When Ba3 In1 Mg2 [No. 65] is calculated with r²SCAN, the stiffness coefficient c11 is 40.7 GPa, the stiffness coefficient c12 is 1.4 GPa, the stiffness coefficient c13 is 14.8 GPa, the stiffness coefficient c22 is 40.7 GPa, the stiffness coefficient c23 is 14.5 GPa and the stiffness coefficient c33 is 27.3 GPa.
When B6 Re1 Tb2 [No. 55] is calculated with r²SCAN, the stiffness coefficient c11 is 470 GPa, the stiffness coefficient c12 is 66.6 GPa, the stiffness coefficient c13 is 111 GPa, the stiffness coefficient c22 is 468 GPa, the stiffness coefficient c23 is 106 GPa and the stiffness coefficient c33 is 415 GPa.
When As4 Hf1 Rh6 [No. 187] is calculated with r²SCAN, the stiffness coefficient c11 is 274 GPa, the stiffness coefficient c12 is 144 GPa, the stiffness coefficient c13 is 168 GPa, the stiffness coefficient c33 is 272 GPa and the stiffness coefficient c44 is 42.2 GPa.
We ran r2SCAN+rVV10 on P1 S1 [No. 14] and found that its stiffness coefficient c11 is 17.8 GPa, its stiffness coefficient c12 is 5.5 GPa, its stiffness coefficient c13 is 5.2 GPa, its stiffness coefficient c22 is 88.6 GPa, its stiffness coefficient c23 is 5.1 GPa and its stiffness coefficient c33 is 19.2 GPa.
We ran r2SCAN+U on O13 Ti7 [No. 2] and found that its stiffness coefficient c44 is 82.5 GPa, its stiffness coefficient c55 is 105 GPa, its stiffness coefficient c66 is 101 GPa, its stiffness coefficient c14 is -13.8 GPa, its stiffness coefficient c15 is -11.3 GPa and its stiffness coefficient c16 is -28.5 GPa.
We ran r²SCAN on Al1 Hf1 Ir1 [No. 63] and found that its stiffness coefficient c11 is 317 GPa, its stiffness coefficient c12 is 169 GPa, its stiffness coefficient c13 is 116 GPa, its stiffness coefficient c22 is 226 GPa, its stiffness coefficient c23 is 134 GPa and its stiffness coefficient c33 is 329 GPa.
When Ag1 Cr1 F6 [No. 2] is calculated with r2SCAN+U, the stiffness coefficient c45 is -1.4 GPa, the stiffness coefficient c46 is 7.2 GPa and the stiffness coefficient c56 is 15.0 GPa.
When Ag1 Ca1 Fe1 La1 O6 [No. 7] is calculated with r2SCAN+U, the stiffness coefficient c11 is 168 GPa, the stiffness coefficient c12 is 62.2 GPa, the stiffness coefficient c13 is 96.8 GPa, the stiffness coefficient c22 is 98.4 GPa, the stiffness coefficient c23 is 101 GPa and the stiffness coefficient c33 is 248 GPa.
We ran r²SCAN on N1 Zr2 [No. 136] and found that its stiffness coefficient c11 is 228 GPa, its stiffness coefficient c12 is 207 GPa, its stiffness coefficient c13 is 102 GPa, its stiffness coefficient c33 is 382 GPa, its stiffness coefficient c44 is 127 GPa and its stiffness coefficient c66 is 122 GPa.
When BaSi2P2 [P42mc] is calculated with r²SCAN, the stiffness coefficient c11 is 128 GPa, the stiffness coefficient c12 is 20.8 GPa, the stiffness coefficient c13 is 36.6 GPa, the stiffness coefficient c33 is 116 GPa, the stiffness coefficient c44 is 42.8 GPa and the stiffness coefficient c66 is 30.9 GPa.
We ran r²SCAN on Cu2 Zn1 [No. 63] and found that its stiffness coefficient c44 is 37.5 GPa, its stiffness coefficient c55 is 43.3 GPa and its stiffness coefficient c66 is 42.4 GPa.
When K4 Se2 Sn1 Te2 [No. 62] is calculated with r2SCAN+rVV10, the stiffness coefficient c44 is 11.2 GPa, the stiffness coefficient c55 is 10.1 GPa and the stiffness coefficient c66 is 12.0 GPa.
When ordered Ti2Te2.5S0.5 [No. 12] is calculated with r²SCAN, the stiffness coefficient c44 is 35.6 GPa, the stiffness coefficient c55 is 31.7 GPa, the stiffness coefficient c66 is 37.5 GPa, the stiffness coefficient c15 is 3.6 GPa, the stiffness coefficient c25 is -7.0 GPa and the stiffness coefficient c35 is -8.4 GPa.
We ran r²SCAN on vaterite-type yttrium borate [No. 15] and found that its stiffness coefficient c44 is 122 GPa, its stiffness coefficient c55 is 125 GPa, its stiffness coefficient c66 is 95.7 GPa, its stiffness coefficient c15 is 1.1 GPa, its stiffness coefficient c25 is -3.3 GPa and its stiffness coefficient c35 is 7.9 GPa.
When ordered Zr0.5Ti0.5O2 [No. 12] is calculated with r²SCAN, the stiffness coefficient c11 is 283 GPa, the stiffness coefficient c12 is 121 GPa, the stiffness coefficient c13 is 124 GPa, the stiffness coefficient c22 is 248 GPa, the stiffness coefficient c23 is 121 GPa and the stiffness coefficient c33 is 335 GPa.
We ran r2SCAN+rVV10 on C2H4O [P21/c] and found that its stiffness coefficient c46 is 0.6 GPa.